isolated V atom on substrate-free 1H-MoSe2 single layer with two side-by-side through-thickness Se divacancies, in its adsorbed configuration by r2SCAN+rVV10 -> Bader charge of V 0.91 e, Hirshfeld moment of V 1.09 μB, net spin moment 1 μB, shortest V-Mo distance 2.43 Å, shortest V-Se distance 2.45 Å
substitutional V on the Nb site in amorphous NbN, mean value over the sites sampled by DFT-r2SCAN (remark: a learned potential made the glass) -> Bader charge of V 1.36 e, Bader volume of V 9.7 Å³, magnetic moment of V 1.30 μB, distance from V to its nearest atom 2.07 Å
Mo [Im-3m], cleavage through a sheet of V on Mo sites in the (100) plane, 2.52 V per nm² or 1 per 4 primitive cells of the plane, neutral cell, cut between atomic planes 1.58 Å apart, with V on the relaxed surface after cleaving by DFT-r2SCAN (remark: r2SCAN probably overstates the clean faces' magnetism) -> Bader charge of V 0.54 e, shortest V-Mo distance 2.651 Å, height of V above the outermost host atom 0.05 Å, magnetic moment of V 1.97 μB
TiSi2 [Fddd], V on Si's site by DFT-r2SCAN -> Bader charge of V 0.52 e, magnetic moment of V 0 μB, relaxation volume 3.1 Å³, shortest V-Ti distance 2.56 Å, shortest V-Si distance 2.57 Å